First-principles data

- monoclinic (P21/c) ZrO2 with Zn on 6.25% of the cation sites and W on 6.25% of the cation sites, stress-free, one quasi-random Zr28Zn2W2O64 cell: r²SCAN+rVV10 Z*(Zn), mean 2.59 e, Z*(Zr), mean 5.33 e, Z*(W), mean 6.90 e, Z*(O), mean -2.63 e